{"formula": "bare β-Si3N4(0001)", "case": "surface Si atom (bonded to 3 N, and to F of the adsorbate; 0.4 Å below the adsorbate-free surface's top heavy atom; one of 2 alike) beside intact adsorbed SiF4, coverage 0.67 per nm²", "xc": "r2SCAN+rVV10", "remark": "the surface is metastable, as it has a lower form; partly dissociated, with a bond stretched by over 18%; at best metastable, as a reacted form is lower", "shortest bond length Si-N [Å]": 1.60, "longest bond length Si-N [Å]": 1.85, "bond length Si-F (to the adsorbate) [Å]": 1.77}